First-principles data

monoclinic HfO2 with a fluorinated (001) face carrying bridging fluorine at an areal density of 7.6 nm⁻², F atom (bonded to C, and to Hf of the surface) of intact adsorbed hexafluoroacetylacetone (enol), areal coverage of 0.95 per square nanometer by PBEsol ΔSCF on r²SCAN+rVV10 geometries (remark: its lab check passed, but had no case like this; one of several forms of this termination; the surface is metastable, as it has a lower form; at best metastable, as a reacted form is lower) → core-level F 1s binding energy (from the vacuum level of the adsorbate-free surface, calibrated to one measured line) 693.96 eV